Calculated properties

[optB86b-vdW] 3R-tantalum carbosulfide: D_calc = 9.17 g cm⁻³, E_compound − E_competing phases = -45 meV atom⁻¹, density of states at the Fermi energy = 0.28 per eV per atom
[DFT-r2SCAN] NaAg3HfS4 [No. 215]: D_calc = 4.76 g cm⁻³, E_compound − E_competing phases = 54 meV atom⁻¹, cohesive energy = 3.98 eV per atom
[r²SCAN+rVV10] Mn2CoB2 [No. 127]: D_calc = 7.02 g cm⁻³, E_compound − E_competing phases = 11 meV atom⁻¹, cohesive energy = 5.33 eV per atom, density of states at the Fermi energy = 0.33 per eV per atom
[r²SCAN+rVV10] InSb2Se3 [No. 12]: D_calc = 5.70 g cm⁻³, E_compound − E_competing phases = 178 meV atom⁻¹, cohesive energy = 2.96 eV per atom, density of states at the Fermi energy = 0.07 per eV per atom
[DFT-r2SCAN] TmZr5 [P-62m]: D_calc = 7.11 g cm⁻³, E_compound − E_competing phases = 17 meV atom⁻¹, density of states at the Fermi energy = 0.64 per eV per atom
[r²SCAN+rVV10] Ba2ZnP2 [No. 72]: D_calc = 4.73 g cm⁻³, E_compound − E_competing phases = -46 meV atom⁻¹, cohesive energy = 3.76 eV per atom
[DFT-r2SCAN] KMgSb [No. 129]: D_calc = 3.21 g cm⁻³, E_compound − E_competing phases = -125 meV atom⁻¹, cohesive energy = 2.45 eV per atom
[r²SCAN+rVV10] BaC2O2N4·3H2O [Pnma]: D_calc = 2.58 g cm⁻³, E_compound − E_competing phases = 207 meV atom⁻¹, cohesive energy = 4.55 eV per atom
[DFT-r2SCAN] NaTlO2 [R-3m]: D_calc = 8.03 g cm⁻³, E_compound − E_competing phases = -152 meV atom⁻¹, cohesive energy = 3.41 eV per atom
[DFT-r2SCAN] ScPuO4 [R-3m]: D_calc = 8.42 g cm⁻³, E_compound − E_competing phases = 20 meV atom⁻¹, cohesive energy = 6.48 eV per atom
[DFT-r2SCAN] Ir3Zn5 [No. 65]: D_calc = 13.73 g cm⁻³, E_compound − E_competing phases = 49 meV atom⁻¹, cohesive energy = 3.82 eV per atom, density of states at the Fermi energy = 0.35 per eV per atom
[r²SCAN+rVV10] Y2Te2Se [No. 166]: D_calc = 5.31 g cm⁻³, E_compound − E_competing phases = 102 meV atom⁻¹, cohesive energy = 5.02 eV per atom
[DFT-r2SCAN] ordered CuTe0.75Se0.25 [No. 31]: D_calc = 6.31 g cm⁻³, E_compound − E_competing phases = 44 meV atom⁻¹, cohesive energy = 3.19 eV per atom, density of states at the Fermi energy = 0.66 per eV per atom
[DFT-r2SCAN] Sr3Sc2O6 [I4/mmm]: D_calc = 4.52 g cm⁻³, E_compound − E_competing phases = 35 meV atom⁻¹, cohesive energy = 6.13 eV per atom
[r²SCAN+rVV10] Rb2MgCl4 [No. 139]: D_calc = 2.84 g cm⁻³, E_compound − E_competing phases = -3 meV atom⁻¹, cohesive energy = 3.56 eV per atom
[DFT-r2SCAN] LaNiAl4 [No. 51]: D_calc = 4.63 g cm⁻³, E_compound − E_competing phases = 79 meV atom⁻¹, cohesive energy = 4.33 eV per atom, density of states at the Fermi energy = 0.60 per eV per atom
[DFT-r2SCAN] aluminum molybdate (Al2Mo3O12) [No. 60]: D_calc = 3.42 g cm⁻³, E_compound − E_competing phases = -28 meV atom⁻¹, cohesive energy = 5.88 eV per atom
[DFT-r2SCAN] Mg5Au3 [No. 140]: D_calc = 7.90 g cm⁻³, E_compound − E_competing phases = -6 meV atom⁻¹, cohesive energy = 2.90 eV per atom, density of states at the Fermi energy = 0.18 per eV per atom
[DFT-r2SCAN] Ti12Ga8N3 [No. 155]: D_calc = 6.09 g cm⁻³, E_compound − E_competing phases = 77 meV atom⁻¹, cohesive energy = 4.92 eV per atom, density of states at the Fermi energy = 0.70 per eV per atom
[DFT-r2SCAN] Hg6Cd [No. 123]: D_calc = 11.51 g cm⁻³, cohesive energy = 0.51 eV per atom, density of states at the Fermi energy = 0.26 per eV per atom
[r²SCAN+rVV10] BaPb15Se16 [No. 229]: D_calc = 7.96 g cm⁻³, E_compound − E_competing phases = 6 meV atom⁻¹, cohesive energy = 3.65 eV per atom
[r²SCAN+rVV10] AgMg2InSe4 [No. 8]: D_calc = 4.56 g cm⁻³, E_compound − E_competing phases = 36 meV atom⁻¹, cohesive energy = 3.48 eV per atom
[DFT-HSE06] Y5CuTe4 [No. 87]: D_calc = 6.01 g cm⁻³, E_compound − E_competing phases = 32 meV atom⁻¹
[DFT-r2SCAN] Sc4TiN5 [No. 12]: D_calc = 4.54 g cm⁻³, E_compound − E_competing phases = 1 meV atom⁻¹, cohesive energy = 6.61 eV per atom, density of states at the Fermi energy = 0.16 per eV per atom